{"compound": "MoRu₂Ni₂", "space_group": "I4mm", "method": "r²SCAN", "density of states within about 0.2 eV of the Fermi level [states/eV per atom]": 1.143}
{"compound": "NiAgS₄", "space_group": "P2/c", "system": "neutral vacant S site (site 2 of 2), 24-atom cell, from the pure elements", "method": "r²SCAN", "formation energy [eV]": 0.76}
{"compound": "MgSc2CSb", "space_group": "P2/m", "system": "Cl substituting for C, 1 in 6", "method": "PET-OMAD-S (machine-learned potential)", "substitution energy [eV]": 0.58}
{"compound": "Pt₂Ge", "space_group": "P31m", "method": "HSEsol", "density of states within about 0.4 eV of the Fermi level [states/eV per atom]": 0.151}